| crystal | system | functional | remark | result |
|---|---|---|---|---|
| unpassivated Ge(100) p(2×2) surface with buckled dimers | reaction HfCl3* → HfCl2* + Cl* (further dissociation; following HfCl4 → HfCl3* + Cl*; the grafted Hf is bonded to two Ge of the surface), 1.28 nm² cell | transition-state theory on r2SCAN+rVV10 | not checked against measurements | lg(k/s⁻¹) at 100 °C -8.3; lg(k/s⁻¹) at 200 °C -3.8; lg(k/s⁻¹) at 300 °C -0.8; lg(k/s⁻¹) at 400 °C 1.2 |
| *SiCl2I2 → *SiClI2 + *Cl on Mo3Si(110) (Si-terminated) | - | optB88-vdW//rev-vdW-DF2 | not checked against measurements | ΔE_rxn (species adsorbed separately) -0.36 eV |